Calculated properties

ordered Mg0.125Cd0.875Te [F-43m]
functional: r²SCAN
temperature derivative of the valence band maximum energy at 300 K without thermal expansion: 0.18 meV/K
shift of the valence band top due to zero-point vibrations in a fixed cell: 26 meV
fixed-lattice ΔE_VBM(300 K): 69 meV

high-temperature clinoenstatite (MgSiO3) [C2/c]
functional: r²SCAN
temperature derivative of the valence band maximum energy at 300 K without thermal expansion: 0.41 meV/K
shift of the valence band top due to zero-point vibrations in a fixed cell: 449 meV
fixed-lattice ΔE_VBM(300 K): 507 meV

InGe2TaO8 [I-4m2]
functional: r²SCAN
temperature coefficient of the conduction band edge at 300 K (fixed lattice): -0.33 meV/K
CBM ZPR (fixed lattice): -180 meV
conduction band edge shift at 300 K (fixed lattice): -233 meV

ordered Mg0.25Cd0.25Zn0.5Te [I-42m]
functional: r²SCAN
temperature derivative of the valence band maximum energy at 300 K without thermal expansion: 0.22 meV/K
shift of the valence band top due to zero-point vibrations in a fixed cell: 29 meV
fixed-lattice ΔE_VBM(300 K): 79 meV

ZnIn2Se3S [P1]
functional: r²SCAN
temperature coefficient of the conduction band edge at 300 K (fixed lattice): -0.28 meV/K
CBM ZPR (fixed lattice): -34 meV
conduction band edge shift at 300 K (fixed lattice): -99 meV

ordered ZnTe0.75Se0.25 [P-43m]
functional: r²SCAN
temperature derivative of the valence band maximum energy at 300 K without thermal expansion: 0.14 meV/K
shift of the valence band top due to zero-point vibrations in a fixed cell: 24 meV
fixed-lattice ΔE_VBM(300 K): 55 meV

Cd4Te3Se [Pmm2]
functional: r²SCAN
temperature coefficient of the conduction band edge at 300 K (fixed lattice): -0.13 meV/K
CBM ZPR (fixed lattice): -14 meV
conduction band edge shift at 300 K (fixed lattice): -48 meV

Sr3Al2As4 [C2/c]
functional: r²SCAN
temperature coefficient of the conduction band edge at 300 K (fixed lattice): -0.21 meV/K
CBM ZPR (fixed lattice): -43 meV
conduction band edge shift at 300 K (fixed lattice): -86 meV

spinel Tm2MgSe4
functional: r²SCAN
temperature derivative of the valence band maximum energy at 300 K without thermal expansion: 0.27 meV/K
shift of the valence band top due to zero-point vibrations in a fixed cell: 62 meV
fixed-lattice ΔE_VBM(300 K): 118 meV

Ca3AsN [Pnma]
functional: r²SCAN
temperature coefficient of the conduction band edge at 300 K (fixed lattice): -0.07 meV/K
CBM ZPR (fixed lattice): -51 meV
conduction band edge shift at 300 K (fixed lattice): -60 meV

BaSb2O6 [P-31m]
functional: r²SCAN
temperature coefficient of the conduction band edge at 300 K (fixed lattice): -0.40 meV/K
CBM ZPR (fixed lattice): -187 meV
conduction band edge shift at 300 K (fixed lattice): -257 meV

cubic Hf3N4
functional: r²SCAN
temperature coefficient of the conduction band edge at 300 K (fixed lattice): -0.05 meV/K
CBM ZPR (fixed lattice): -48 meV
conduction band edge shift at 300 K (fixed lattice): -54 meV

MgZn3Se4 [P-43m]
functional: r²SCAN
temperature derivative of the valence band maximum energy at 300 K without thermal expansion: 0.23 meV/K
shift of the valence band top due to zero-point vibrations in a fixed cell: 48 meV
fixed-lattice ΔE_VBM(300 K): 95 meV

SrZnO2 [Pnma]
functional: r²SCAN
temperature coefficient of the conduction band edge at 300 K (fixed lattice): -0.27 meV/K
CBM ZPR (fixed lattice): -133 meV
conduction band edge shift at 300 K (fixed lattice): -175 meV

MgB9N [R-3m]
functional: r²SCAN
temperature derivative of the valence band maximum energy at 300 K without thermal expansion: 0.16 meV/K
shift of the valence band top due to zero-point vibrations in a fixed cell: 104 meV
fixed-lattice ΔE_VBM(300 K): 129 meV

chalcopyrite AgGaS2 [I-42d]
functional: r²SCAN
temperature coefficient of the conduction band edge at 300 K (fixed lattice): -0.15 meV/K
CBM ZPR (fixed lattice): -39 meV
conduction band edge shift at 300 K (fixed lattice): -67 meV

ordered Ga0.25Al0.75Sb [P-43m]
functional: r²SCAN
temperature derivative of the valence band maximum energy at 300 K without thermal expansion: 0.16 meV/K
shift of the valence band top due to zero-point vibrations in a fixed cell: 22 meV
fixed-lattice ΔE_VBM(300 K): 57 meV

In2TeSe4 [I4/m]
functional: r²SCAN
temperature derivative of the valence band maximum energy at 300 K without thermal expansion: 0.55 meV/K
shift of the valence band top due to zero-point vibrations in a fixed cell: 77 meV
fixed-lattice ΔE_VBM(300 K): 205 meV

Mo2SeS3 [P3m1]
functional: r²SCAN
temperature coefficient of the conduction band edge at 300 K (fixed lattice): -0.16 meV/K
CBM ZPR (fixed lattice): -31 meV
conduction band edge shift at 300 K (fixed lattice): -62 meV

CaMg5S6 [C2/m]
functional: r²SCAN
temperature coefficient of the conduction band edge at 300 K (fixed lattice): -0.18 meV/K
CBM ZPR (fixed lattice): -78 meV
conduction band edge shift at 300 K (fixed lattice): -105 meV

BaSi7P10 [P1]
functional: r²SCAN
temperature derivative of the valence band maximum energy at 300 K without thermal expansion: 0.23 meV/K
shift of the valence band top due to zero-point vibrations in a fixed cell: 48 meV
fixed-lattice ΔE_VBM(300 K): 94 meV

2H-ZnSe
functional: r²SCAN
temperature derivative of the valence band maximum energy at 300 K without thermal expansion: 0.17 meV/K
shift of the valence band top due to zero-point vibrations in a fixed cell: 34 meV
fixed-lattice ΔE_VBM(300 K): 71 meV

Ba2Zn2AsPO [Cm]
functional: r²SCAN
temperature coefficient of the conduction band edge at 300 K (fixed lattice): -0.04 meV/K
CBM ZPR (fixed lattice): -33 meV
conduction band edge shift at 300 K (fixed lattice): -39 meV

CaIn2O4 [Fd-3m]
functional: r²SCAN
temperature derivative of the valence band maximum energy at 300 K without thermal expansion: 0.30 meV/K
shift of the valence band top due to zero-point vibrations in a fixed cell: 237 meV
fixed-lattice ΔE_VBM(300 K): 283 meV